DFT results

1. bixbyite diindium trioxide [No. 206], indium monovacancy, In site surrounded by 6 O atoms averaging 2.19 Å away, m_tot(q = 0) = 1 μB, m_tot(q = -1) = 0 μB: HSE06 (remark: one charge is never the lowest (negative U)) acceptor level (0/1-) above Ev 2.13 eV, acceptor level (0/1-) below Ec 0.47 eV
2. 3C-carborundum, carbon–silicon divacancy (V_C–V_Si), global-minimum configuration found for each charge state: DD-r²SCAN (remark: not checked against measurements) donor level (1+/0) above Ev 1.33 eV, dε(+1/0)/dP, referenced to the VBM -11 meV/GPa, pressure coefficient of the depth of the (+1/0) charge transition level below the conduction band edge 9 meV/GPa
3. Pd adatom on a freestanding InSe monolayer: HSE06 (remark: the defect holds the carrier little better than the perfect sheet does; such values missed their lab check) donor level (1+/0) above Ev -0.05 eV, donor level (1+/0) below Ec 2.32 eV, (+1/0) transition level referenced to vacuum -6.48 eV
4. interstitial O in amorphous In-Zn-O with an In/Zn atomic ratio of 5/1, site that at defect charge 0 hosts a peroxo group, with three O–In bonds of 2.19, 2.20 and 2.64 Å from one O and two of 2.13 and 2.29 Å from the other: r2SCAN (remark: a learned potential made the glass; not checked against measurements, and a related check on crystals missed; one site in one model; includes a lasting rearrangement of the glass) transition level (0/2-) above Ev 0.89 eV
5. cubic yttrium sesquioxide [No. 206], magnesium substituting for yttrium, Wyckoff 24d, CN = 6 (O), d_avg = 2.28 Å: DD-RSH-CAM (remark: the host's gap may be too wide; this method missed its lab check) triple donor level (3+/2+) above Ev 1.38 eV, triple donor level (3+/2+) below Ec 5.70 eV, double donor level (2+/1+) above Ev 1.91 eV, double donor level (2+/1+) below Ec 5.17 eV
6. Sb on Sn's site in free-standing monolayer SnSe (puckered): r²SCAN+rVV10 + spin-orbit coupling (remark: such values missed their lab check) transition level (1+/1-) above Ev 0.86 eV, transition level (1+/1-) below Ec 0.44 eV, (+1/-1) transition level referenced to vacuum -3.78 eV
7. N dopant at the O site of amorphous In-Zn-O with cation ratio In:Zn = 1:5, average of 3 substituted O sites with 1 In and 3 Zn neighbors: HSE06 (remark: a learned potential made the glass; not checked against measurements, and a related check on crystals missed) transition level (1+/1-) above Ev 1.27 eV
8. Si2CN4 (silicon carbodiimide nitride) [No. 41], interstitial boron atom: DD-RSH-CAM (remark: a lower state may be missing; the carriers may be the host's own; a charge may not be stable; this method missed its lab check) triple acceptor level (2-/3-) above Ev 5.97 eV, triple acceptor level (2-/3-) below Ec 1.50 eV
9. O on an outer site of N in free-standing monolayer WSi2N4: dielectric-dependent range-separated hybrid r²SCAN (remark: such values missed their lab check) transition level (1+/1-) above Ev 2.33 eV, transition level (1+/1-) below Ec 0.93 eV, (+1/-1) transition level referenced to vacuum -3.46 eV
10. Hf-site S in free-standing 1T-HfS2 single layer: HSE06 (remark: such values missed their lab check) transition level (2+/0) above Ev -0.04 eV, transition level (2+/0) below Ec 2.22 eV, (+2/0) transition level referenced to vacuum -7.09 eV, transition level (0/2-) above Ev 1.93 eV, transition level (0/2-) below Ec 0.26 eV, (0/-2) transition level referenced to vacuum -5.13 eV
11. F adsorbed on free-standing single-layer h-BN: dielectric-dependent range-separated hybrid r²SCAN (remark: depends on the cell's size; such values missed their lab check) donor level (1+/0) above Ev 0.20 eV, (+1/0) transition level referenced to vacuum -7.65 eV
12. bismuth atom replacing tungsten in a free-standing 2H-WSe2 monolayer: r²SCAN+rVV10 (remark: such values missed their lab check) double acceptor level (1-/2-) above Ev 1.95 eV, double acceptor level (1-/2-) below Ec -0.25 eV, (-1/-2) transition level referenced to vacuum -3.40 eV
13. N dopant at the O site of amorphous In-Ga-O with cation ratio In:Ga = 2:1, fourfold O site in the pristine host, with Ga at 1.90 Å and In at 2.14, 2.20 and 2.43 Å: r2SCAN (remark: a learned potential made the glass; not checked against measurements, and a related check on crystals missed; one site in one model) transition level (1+/1-) above Ev 1.03 eV
14. HfZrO4 [Pc], W on Hf's site, an ordered alloy, in its lowest form at each charge: DD-r²SCAN (remark: not checked against measurements) donor level (1+/0) above Ev 3.72 eV, dε(+1/0)/dP, referenced to the VBM 14 meV/GPa, pressure coefficient of the depth of the (+1/0) charge transition level below the conduction band edge 0 meV/GPa
15. sinoite (disilicon dinitride oxide), silicon monovacancy, M_tot = 0 μ_B at q = -2, M_tot = 1 μ_B at q = -3, metastable state at q = -3: HISS (remark: this method missed its lab check) triple acceptor level (2-/3-) above Ev 4.45 eV, triple acceptor level (2-/3-) below Ec 2.98 eV
16. ZnInGaO4 (IGZO) [No. 160], lithium substituting for gallium: r²SCAN with HSE06 band edges + a polaron self-interaction correction (remark: the host's gap may be too narrow; the carriers probably lie mostly on the host's atoms) double acceptor level (1-/2-) above Ev 1.79 eV, double acceptor level (1-/2-) below Ec 1.24 eV
17. o-hafnium(IV) oxide [No. 29], sulfur substituting for oxygen, Wyckoff 4a site, coordinated by 3 Hf and 1 O, mean neighbour distance 2.21 Å: DD-RSH-CAM transition level (4+/2+) above Ev 2.00 eV, transition level (4+/2+) below Ec 5.10 eV, transition level (2+/0) above Ev 2.60 eV, transition level (2+/0) below Ec 4.50 eV
18. wurtzite aluminium nitride [No. 186], carbon-oxygen pair (C_N–O_N), global-minimum configuration found for each charge state: r2SCAN (remark: the pair may not be bound; one charge would lose its carrier to a band; not checked against measurements) double donor level (2+/1+) above Ev -0.22 eV, dε(+2/+1)/dP, referenced to the VBM -8 meV/GPa, pressure coefficient of the depth of the (+2/+1) charge transition level below the conduction band edge 50 meV/GPa
19. vanadium on W's site beside a vacancy of S in free-standing monolayer 2H-WS2: rev-vdW-DF2 (remark: such values missed their lab check) acceptor level (0/1-) above Ev 0.52 eV, acceptor level (0/1-) below Ec 1.34 eV, (0/-1) transition level referenced to vacuum -5.41 eV, double acceptor level (1-/2-) above Ev 2.67 eV, double acceptor level (1-/2-) below Ec -0.80 eV, (-1/-2) transition level referenced to vacuum -3.26 eV
20. B4C (tetraboron carbide) [No. 8], phosphorus substituting for carbon, site 2a, first coordination shell 6 × B, average site–B distance 1.74 Å: DD-RSH-CAM (remark: this method missed its lab check) transition level (1+/1-) above Ev 3.08 eV, transition level (1+/1-) below Ec 0.93 eV
21. ζ-diniobium pentoxide, interstitial boron atom: DD-RSH-CAM (remark: a lower state may be missing; this method missed its lab check) triple donor level (3+/2+) above Ev 3.88 eV, triple donor level (3+/2+) below Ec 1.09 eV, double donor level (2+/1+) above Ev 4.25 eV, double donor level (2+/1+) below Ec 0.71 eV
22. alpha-aluminum(III) oxide, phosphorus substituting for aluminum, M_tot = 0 μ_B at q = 0, M_tot = 1 μ_B at q = -1: DD-r²SCAN acceptor level (0/1-) above Ev 7.10 eV, acceptor level (0/1-) below Ec 3.05 eV
23. diamond cubic Si [Fd-3m], Cd on Si's site: HSE06 (remark: a charge may not be stable) double acceptor level (1-/2-) above Ev 0.95 eV, double acceptor level (1-/2-) below Ec 0.19 eV; vs lab value: Si (Fd-3m): defect level above the valence band 0.55 eV (for Cd, double acceptor, singly charged level), defect level below the conduction band 0.45 eV (for Cd, double acceptor, doubly charged level)
24. sphalerite zinc monoselenide, tin substituting for selenium: r²SCAN with HSE06 band edges (remark: may be too deep; the host's gap may be too narrow) double donor level (2+/1+) above Ev 0.40 eV, double donor level (2+/1+) below Ec 2.02 eV, donor level (1+/0) above Ev 0.93 eV, donor level (1+/0) below Ec 1.49 eV